crystal	case	theory	remark	log10 of the reaction probability per collision from the gas (300 °C, if the layer doesn't block it)
reaction Mo(CH2CHCH2)Cp(CO)2* → Mo(CH2CHCH)Cp(CO)2* + H* on Mo(110) precovered with 2.9 CH2CHCH2 per nm²	cell cross-section 1.75 nm^2	harmonic transition-state theory on optB88-vdW//rev-vdW-DF2	the same calculation in rev-vdW-DF2 missed its lab check on clean surfaces' barriers; the layer rearranges into a higher form than its reference, and a lower one may exist; the search may have missed a lower arrangement of the layer; only an estimate, as no saddle converged; may be too fast, as any rise to the separated fragments isn't counted	0.0